First-principles data

orthorhombic Ti₂Sb₂TeSe in Imm2, #44 by DFT-r2SCAN → density of electronic states g(E) within roughly 0.4 eV on either side of the Fermi level 0.273 states/eV per atom, excess enthalpy over a mechanical mixture of Immm TiSbTe and Immm TiSbSe 18.75 meV/atom
Ti3Cu4 in I4/mmm, Bi substituting for Ti (10-fold site), 1 in 15 by optPBE-vdW → density of electronic states g(E) within roughly 0.4 eV on either side of the Fermi level 0.514 states/eV per atom, total spin magnetic moment of the cell 0.000 μB, maximum local spin moment 0.000 μB